Na₅PS₄F₂ (space group Amm2) was studied in r2SCAN, where its mean Na Bader volume equals 9.4 Å3, its mean P Bader volume equals 10.3 Å3, its mean S Bader volume equals 34.7 Å3 and its mean F Bader volume equals 19.4 Å3. Within r2SCAN+rVV10, LaY4As5 (space group C2/m) is found to have a mean La Bader volume of 21.7 Å3, a mean Y Bader volume of 15.8 Å3 and a mean As Bader volume of 33.9 Å3. C7H7BrO2 (space group P21) was studied in r2SCAN+rVV10, where its mean C Bader volume equals 8.6 Å3, its mean H Bader volume equals 6.1 Å3, its mean O Bader volume equals 16.7 Å3 and its mean Br Bader volume equals 35.3 Å3. BaIn8 (space group I4/mmm) was studied in r2SCAN, where its mean Ba Bader volume equals 28.2 Å3 and its mean In Bader volume equals 28.7 Å3. Ba₃Bi₂ZnO₉ (space group P3̄m1) was studied in r2SCAN, where its mean Ba Bader volume equals 22.6 Å3, its mean Bi Bader volume equals 12.2 Å3, its mean Zn Bader volume equals 8.5 Å3 and its mean O Bader volume equals 13.5 Å3. Within r2SCAN+U, Cu₂InRuO₆ (space group C2/c) is found to have a mean Cu Bader volume of 11.2 Å3, a mean In Bader volume of 11.7 Å3, a mean Ru Bader volume of 9.9 Å3 and a mean O Bader volume of 12.5 Å3. Within r2SCAN, CdTeF₆ (space group R3̄) is found to have a mean Cd Bader volume of 14.6 Å3, a mean Te Bader volume of 13.1 Å3 and a mean F Bader volume of 16.8 Å3. Cs₃Sc₃ZrS₈ (space group R3̄m) was studied in r2SCAN+rVV10, where its mean Cs Bader volume equals 34.1 Å3, its mean Sc Bader volume equals 10.2 Å3, its mean Zr Bader volume equals 12.5 Å3 and its mean S Bader volume equals 30.4 Å3. Within r2SCAN, Sr₂AmTaO₆ (space group P2₁/c) is found to have a mean Sr Bader volume of 16.7 Å3, a mean Am Bader volume of 17.4 Å3, a mean Ta Bader volume of 9.0 Å3 and a mean O Bader volume of 14.4 Å3. La₂YInO (space group P4/mmm) was studied in r2SCAN+rVV10, where its mean La Bader volume equals 25.1 Å3, its mean Y Bader volume equals 19.6 Å3, its mean In Bader volume equals 40.5 Å3 and its mean O Bader volume equals 12.6 Å3. Ba₂FeSbO₆ (space group Fm3̄m) was studied in r2SCAN+U, where its mean Ba Bader volume equals 20.8 Å3, its mean Fe Bader volume equals 7.7 Å3, its mean Sb Bader volume equals 8.8 Å3 and its mean O Bader volume equals 12.6 Å3. BaAs3 (space group C2/m) was studied in r2SCAN+rVV10, where its mean Ba Bader volume equals 27.2 Å3 and its mean As Bader volume equals 27.5 Å3. Sr2CaGaO (space group P4/mmm) was studied in r2SCAN+rVV10, where its mean Sr Bader volume equals 20.7 Å3, its mean Ca Bader volume equals 15.8 Å3, its mean Ga Bader volume equals 50.9 Å3 and its mean O Bader volume equals 16.4 Å3. Within r2SCAN+U, LaNp₄O₁₂ (space group P1̄) is found to have a mean La Bader volume of 17.5 Å3, a mean Np Bader volume of 15.9 Å3 and a mean O Bader volume of 16.5 Å3. Zr₂Pt₂Zn₃ (space group C2/m) was studied in r2SCAN, where its mean Zr Bader volume equals 14.2 Å3, its mean Pt Bader volume equals 23.6 Å3 and its mean Zn Bader volume equals 14.2 Å3. Y₄AuGaO (space group Cmcm) was studied in r2SCAN, where its mean Y Bader volume equals 17.1 Å3, its mean Au Bader volume equals 40.2 Å3, its mean Ga Bader volume equals 37.7 Å3 and its mean O Bader volume equals 13.2 Å3. Within r2SCAN+rVV10, C₁₇H₂₀AlNS (space group P1̄) is found to have a mean N Bader volume of 14.1 Å3, a mean H Bader volume of 7.0 Å3, a mean Al Bader volume of 4.8 Å3, a mean C Bader volume of 11.3 Å3 and a mean S Bader volume of 26.1 Å3. Within r2SCAN+U, Rb2UCl6 (space group P21/c) is found to have a mean Rb Bader volume of 29.0 Å3, a mean U Bader volume of 18.9 Å3 and a mean Cl Bader volume of 36.4 Å3. BaAu₂SbAs (space group P2₁/m) was studied in r2SCAN+rVV10, where its mean Ba Bader volume equals 25.8 Å3, its mean Au Bader volume equals 24.4 Å3, its mean Sb Bader volume equals 26.3 Å3 and its mean As Bader volume equals 21.5 Å3. Within r2SCAN+U+rVV10, FeAlBr₆ (space group Cm) is found to have a mean Fe Bader volume of 12.5 Å3, a mean Al Bader volume of 5.4 Å3 and a mean Br Bader volume of 40.9 Å3. ordered Ba₀.₁Sr₀.₄Ca₀.₅ (space group P4/mmm) was studied in r2SCAN, where its mean Ba Bader volume equals 45.6 Å3, its mean Sr Bader volume equals 34.2 Å3 and its mean Ca Bader volume equals 64.5 Å3. EuAl₂Ge₂ (space group P3̄m1) was studied in r2SCAN, where its mean Eu Bader volume equals 20.6 Å3, its mean Al Bader volume equals 9.5 Å3 and its mean Ge Bader volume equals 35.6 Å3. Within r2SCAN, TiMnCoSi (space group F4̄3m) is found to have a mean Ti Bader volume of 8.6 Å3, a mean Mn Bader volume of 11.7 Å3, a mean Co Bader volume of 12.5 Å3 and a mean Si Bader volume of 13.0 Å3. LaCu₁₂Be (space group Fm3̄c) was studied in r2SCAN, where its mean La Bader volume equals 21.6 Å3, its mean Cu Bader volume equals 13.4 Å3 and its mean Be Bader volume equals 2.7 Å3.